N-site Nb substitutional in a freestanding hexagonal BN sheet | r2SCAN+rVV10 (remark: the same atoms are lower as another defect; depends on the cell's size; not checked against measurements) | formation energy when neutral (from bcc Nb and N2 gas) 10.89 eV
cross-layer V_S–F_S complex in freestanding single-layer 2H-WS₂ | rev-vdW-DF2 (remark: the same atoms are lower as another defect; a lower bound, as the guest's own compounds aren't counted; not checked against measurements) | ΔEf, neutral charge state, W-rich, F supplied by F₂ gas 0.18 eV | ΔEf, neutral charge state, S-rich, F supplied by F₂ gas 2.67 eV
O on Te's site beside O on Te's site in the same plane in free-standing monolayer 2H-MoTe2 | rev-vdW-DF2 (remark: a lower bound, as the guest's own compounds aren't counted; not checked against measurements) | ΔEf, neutral charge state, Mo-rich, O supplied by O₂ gas -4.30 eV | ΔEf, neutral charge state, Te-rich, O supplied by O₂ gas -3.77 eV
Si on Sn's site in free-standing monolayer SnS (puckered) | rev-vdW-DF2 (remark: the same atoms are lower as another defect; a lower bound, as the guest's own compounds aren't counted; not checked against measurements) | formation energy at q = 0 under tin-rich conditions with diamond-cubic silicon as the Si source 0.85 eV | formation energy at q = 0 under sulfur-rich conditions with diamond-cubic silicon as the Si source 0.01 eV
a vacancy of Mo beside O on Se's site in free-standing monolayer 2H-MoSe2 | HSE06 (remark: not checked against measurements) | formation energy when neutral (from O2 gas, bcc Mo and solid Se) 5.12 eV
an adatom of Cl on free-standing monolayer WSe2 (2H) under 2% biaxial compression | rev-vdW-DF2 (remark: its spin or shape changed in this method; not checked against measurements) | formation energy for charge state q = 0, with Cl₂ gas as the source 0.22 eV
freestanding 1T-HfSe₂ monolayer with one Pt adatom | rev-vdW-DF2 (remark: not checked against measurements) | ΔHf(q = 0) vs fcc Pt 1.19 eV
Zr substituting for Mo next to O substituting for S in free-standing single-layer 2H-MoS₂ | HSE06 (remark: a lower bound, as the guest's own compounds aren't counted; not checked against measurements) | ΔEf(D⁰) for Mo-rich growth, with hcp Zr and O₂ gas as the Zr and O reservoirs -3.21 eV | ΔEf(D⁰) for S-rich growth, with hcp Zr and O₂ gas as the Zr and O reservoirs -4.68 eV